According to r2SCAN, orthorhombic VPaLiS$_{4}$ (Imma, no. 74) has an effective hole mass parallel to a of 1.8 m0, a m$_{h}$* along b of 13 m0 and an effective hole mass along the crystallographic c axis of 21 m0. At the r2SCAN+rVV10 level, tetragonal TbCsTe$_{4}$ (P4/nbm, no. 125) shows an electron effective mass of 0.59 m0. At the r2SCAN level, tetragonal GaNi$_{12}$Ge$_{3}$ (P4/mmm, no. 123) shows an ω$_{p}$ of 1.90 eV, an rms Fermi velocity ⟨v_F²⟩^(1/2) of 1.64 ×10⁵ m/s, an interconnect figure of merit ρλ of 28.1 ×10⁻¹⁶ Ω m², a smallest principal plasma frequency of 1.68 eV, a maximum Drude plasma frequency of 2.00 eV and a resistivity × MFP along the best axis of 24.9 ×10⁻¹⁶ Ω m². According to r2SCAN, tetragonal Zr$_{2}$MgSc (P4mm, no. 99) has a ρλ figure of merit along the worst transport axis of 39.6 ×10⁻¹⁶ Ω m². At the r2SCAN level, monoclinic Sn$_{2}$Zn$_{2}$NaCs$_{3}$ (Pm, no. 6) shows an absolute value of eQV_zz/h at the zinc nucleus of 37.4 MHz and a Zn NQR frequency ν$_{NQR}$ (highest line) of 11.1 MHz. According to r2SCAN+U, orthorhombic NiN$_{3}$O$_{9}$ (Ima2, no. 46) has a Ni 3d PDOS at E$_{F}$ (states/eV/Ni atom) of 0.17, a N 2p PDOS at E$_{F}$ (states/eV/N atom) of 0.001 and an O 2p PDOS at E$_{F}$ (states/eV/O atom) of 0.16. At the r2SCAN level, triclinic IrRhNi$_{3}$ (P$\bar{1}$, no. 2) shows a magnetization M of 0.74 Bohr magnetons per atom. According to r2SCAN, trigonal Rb$_3$LiCr$_2$O$_8$ (P$\bar{3}$m1, trigonal) has a conduction-band effective mass parallel to the ab plane of 12 m0 and an electron m* (∥ c) of 6.8 m0. According to r2SCAN with spin–orbit coupling, triclinic Al$_{2}$CaSrSi$_{2}$N$_{6}$ (P1, no. 1) has a spin-orbit-induced spin splitting in the valence band of 1 meV and a spin-splitting energy ΔE (CB) of 0.00 meV. At the r2SCAN level, Ba3Pd4Ge4 (Immm) shows a Ba 5p electron count per atom (filled states) of 6.0, an E$_{F}$-referenced center of mass of the occupied Ba 5p partial DOS of -13.47 eV, a Pd 4d electron count per atom (filled states) of 9.4, an E$_{F}$-referenced center of mass of the occupied Pd 4d partial DOS of -3.14 eV, a Ge 4s electron count per atom (filled states) of 1.6 and an E$_{F}$-referenced center of mass of the occupied Ge 4s partial DOS of -8.49 eV. According to r2SCAN+rVV10, C4H10DyN3O12 (P-1) has a B/G of 2.45, a longitudinal acoustic velocity of 3.80 km s⁻¹, a transverse wave speed c$_{T}$ of 1.95 km s⁻¹, a Debye-averaged speed of sound of 2.19 km s⁻¹, a T$_{D}$ of 309 K and a glass limit of κ$_{lat}$ of 0.96 W/m-K. According to r2SCAN+rVV10 shifted to the HSE06 gap, tetragonal Ag$_{2}$NaPSe$_{4}$ (I$\bar{4}$2m, no. 121) has a n$_{o}$(589 nm) of 2.94 and a refractive index along the c axis at 589 nm of 2.71. At the HSE06 level, CoZr6Cl15 (Im-3m) shows a computed minimum direct band gap of 1.85 eV and a computed energy gap including spin-orbit interaction of 1.84 eV. At the r2SCAN level, orthorhombic Zn$_{3}$AuZr$_{4}$ (Pmm2, no. 25) shows an elastic stiffness constant C$_{44}$ of 59.9 GPa, an elastic stiffness constant C$_{55}$ of 25.8 GPa and an elastic stiffness constant C$_{66}$ of 81.6 GPa. According to r2SCAN+rVV10, tetragonal Hg$_{2}$Cs$_{3}$Br$_{5}$Cl$_{2}$ (I4/mmm, no. 139) has an electron effective mass of 0.37 m0. According to r2SCAN, orthorhombic AlGaZnHf (Pmmm, no. 47) has an absolute value of eQV_zz/h at the zinc nucleus of 14.6 MHz, a Zn NQR frequency ν$_{NQR}$ (highest line) of 4.22 MHz, a gallium electric field gradient (V$_{zz}$) of 8.50 ×10²¹ V/m², an asymmetry parameter of the electric field gradient at Ga of 0.04, an absolute value of eQV_zz/h at the gallium nucleus of 35.1 MHz and a Ga NQR frequency ν$_{NQR}$ (highest line) of 17.6 MHz.